Calculated properties

InAl2B2As5 (P1) | r2SCAN | lattice constant a: 3.788 Å | lattice constant b: 5.380 Å | lattice constant c: 10.26 Å
La5AgZn4 (P4/mmm) | PBEsol | volume: 25.4 Å³ per atom
Ta6Co7 (R-3m), (10-11) surface, 4.1 Å film | HSE06 | calculated band gap: 0.00 eV
K2VFCl4 (P4/mmm) | PBEsol+DMFT | largest lasting moment of a d shell in the paramagnet: 2.011 μB | largest instantaneous moment of a d shell: 2.195 μB
CaCuAs(11-20) surface (P-6m2), 10.2 Å film | PBEsol | work function: 3.75 eV
beta-ZnMoO4, arsenic dopant on a zinc site, 1 in 4 | PBEsol+DMFT | largest lasting moment of a d shell in the paramagnet: 0.824 μB | largest instantaneous moment of a d shell: 1.653 μB
MgCu2SnSe4 (P-42m) | PBEsol (remark: doubtful: the average over energy may be far from the value at the Fermi level itself, and can even change the other way) | density of states within about 0.4 eV of the Fermi level: 0.213 states/eV per atom
La2Sc2Bi2P(100) surface (I4/mmm), 9.7 Å film | PET-MAD-S 1.6 (machine-learned potential) | surface energy: 0.86 J/m²
chalcopyrite ZnGeAs2, tungsten dopant on a zinc site, 1 in 8 | r2SCAN | lattice constant a: 5.681 Å | lattice constant c: 11.26 Å | mean distance from the doped site to its 4 nearest neighbours: 2.413 Å | change in volume per atom: 0.822 %
CdHg2Zn2Te5 (C2), (100) surface, 10.0 Å film | PBEsol | electron affinity: 4.04 eV
TiNi2(10-10) surface (P63/mmc), 12.2 Å film | PET-OMat-S (machine-learned potential) | surface energy: 2.17 J/m²
W4Ag (I4/m), cadmium dopant on a silver site, 1 in 5 | PBEsol | density of states within about 0.4 eV of the Fermi level: 0.756 states/eV per atom